SrSnS3 (No. 62), Sn-on-S antisite, 4c lattice site at (0.47, 0.25, 0.1) in reduced coordinates
functional: DD-RSH-CAM
transition level above valence band (+4/+2): 0.94 eV
transition level below conduction band (+4/+2): 0.98 eV
transition level above valence band (+2/+1): 1.07 eV
transition level below conduction band (+2/+1): 0.85 eV
transition level above valence band (-1/-2): 1.72 eV
transition level below conduction band (-1/-2): 0.21 eV

KLi2AsSe4 (I-42m)
functional: r²SCAN+rVV10 with HSE06 band edges
p type limit above valence band: 0.41 eV
n type limit below conduction band: 0.00 eV

AgIn(Se0.896S0.104)2 (No. 122), disordered solid solution
functional: r²SCAN+rVV10
mixing energy: 0.8 meV/atom
interaction parameter: 0.018 eV per shared site
density: 5.66 g/cm³
volume above Vegard's law: -0.1 %

Cs3MnO3 (No. 2), (001) surface plane, terminated by O over Cs, from the bulk band edges
functional: r²SCAN+U
remark: The ionisation energy lies outside the usual range, so it may be wrong
electron affinity: -0.5 eV

magnesium silicon phosphide (No. 33), Si vacancy
functional: hybrid DFT (HSE06)
remark: further charges may be stable
transition level above valence band (+2/0): 0.74 eV
transition level below conduction band (+2/0): 1.81 eV
transition level above valence band (0/-2): 2.19 eV
transition level below conduction band (0/-2): 0.35 eV
transition level above valence band (-2/-4): 2.22 eV
transition level below conduction band (-2/-4): 0.33 eV

BaZn(CO3)F2 (No. 176), Zn vacancy, in the growth environment that most promotes this defect
functional: r²SCAN with HSE06 band edges
formation energy with Fermi level in mid gap: -0.06 eV

BaIn2O4 (No. 11), In vacancy, lattice site 2e (0.84, 0.25, 0.89), growth environment where the defect forms most readily
functional: r²SCAN with HSE06 band edges
formation energy with Fermi level at valence band top (charge +3): 2.86 eV
formation energy with Fermi level at valence band top (charge +2): 3.04 eV
formation energy with Fermi level at valence band top (charge +1): 3.67 eV
formation energy with Fermi level at valence band top (charge 0): 4.53 eV
formation energy with Fermi level at valence band top (charge -2): 7.46 eV
formation energy with Fermi level at valence band top (charge -3): 9.28 eV

LaRhGe2 (No. 63), (001) surface plane, terminated by LaRhGe2 over LaRhGe2
functional: DFT (r2SCAN)
surface energy: 1.1 J/m²

BiIn3S4 (No. 9), Sn replacing Bi
functional: hybrid DFT (HSE06)
remark: further charges may be stable
transition level above valence band (+3/+1): 0.53 eV
transition level below conduction band (+3/+1): 0.67 eV
transition level above valence band (+1/-1): 1.16 eV
transition level below conduction band (+1/-1): 0.04 eV

Cd(NH3)2B6O10N2H6 (Fdd2), (010) surface, ending in H over N
functional: r²SCAN+rVV10
tensile surface stress averaged over directions: 0.1 N/m

4H-ZnS (P63mc), (21-30) surface, ending in half a plane of Zn2S2 over ZnS, from the bulk band edges
functional: hybrid DFT (HSE06)
electron affinity: 3.3 eV
experiment: ZnS (zincblende, F-43m): electron affinity 3.9 eV

Ca5Si2N6 (No. 12), Fe replacing Ca, 4i site at (0.09, 0, 0.71), under the growth conditions most favorable for the defect
functional: r²SCAN with HSE06 band edges
formation energy with Fermi level in mid gap: 1.55 eV

AgMg2GaTe4 (No. 121), Ni replacing Mg
functional: r²SCAN+rVV10 with HSE06 band edges
zero phonon line (hole capture at charge -1): 1.33 eV
relaxation energy (hole capture at charge -1): 0.14 eV
mean phonon energy (hole capture at charge -1): 19 meV
lower bound on the Huang Rhys factor (hole capture at charge -1): 7.2
classical barrier to nonradiative capture (hole capture at charge -1): 2.54 eV
emission peak if radiative (hole capture at charge -1): 1.19 eV

TmPt2Si2 (No. 139), (001) surface plane, terminated by a half layer of Tm over Si
functional: DFT (r2SCAN)
work function: 3.2 eV

Y2MgHfO6 (No. 14), (010) surface plane, terminated by 2 O over YO, from the bulk band edges
functional: hybrid DFT (HSE06)
electron affinity: 0.9 eV

PdPb2 (No. 140), (110) surface plane, terminated by 2 Pb over Pb
functional: DFT (r2SCAN)
work function: 3.9 eV

SmEr3S6 (P21/m), (001) surface, ending in S over Er, from the bulk band edges
functional: DFT (r2SCAN)
remark: 4f levels left out
ionization potential: 5.2 eV

FeAs4 (No. 20), Fe vacancy, in the growth environment that most promotes this defect
functional: r²SCAN with HSE06 band edges
remark: further charges may be stable
formation energy with Fermi level in mid gap: 1.56 eV

β-gallium oxide (No. 12), complex of Sn replacing Ga and C replacing O
functional: DFT (r2SCAN)
remark: C_O–Sn_Ga(+5) may not be converged
metastable transition level above valence band (+5/+4): 1.54 eV

cubic perovskite barium titanate, (100) surface plane, terminated by a half layer of TiO2 over BaO, from the bulk band edges
functional: hybrid DFT (HSE06)
electron affinity: 3.5 eV
experiment: BaTiO3 (phase not stated): electron affinity 3.82 eV (conduction band minimum relative to vacuum)

Sc2SeS2 (No. 71), neutral Se vacancy, selenium-rich environment
functional: DFT (r2SCAN)
defect formation energy: 4.0 eV

HgBeS2 (No. 33), Li replacing Be
functional: hybrid DFT (HSE06)
transition level above valence band (+1/-1): 0.51 eV
transition level below conduction band (+1/-1): 2.07 eV

Si3N4 (P63/m), S migration by the interstitial mechanism, β-phase, charge 0
functional: hybrid DFT (HSE06)
migration barrier (along [0 0 1]): 0.83 eV

Sr2BN2F (No. 62), (100) surface plane, terminated by Sr over F
functional: DFT (r2SCAN)
empty surface states below conduction bottom: 1.31 eV
tensile surface stress averaged over directions: -0.3 N/m